Rb2PtBr5 (I4/mmm)
functional: HSEsol
volume: 35 Å³ per atom

HgAuSI (P21/m, No. 11)
functional: r²SCAN+D4
volume: 30 Å³ per atom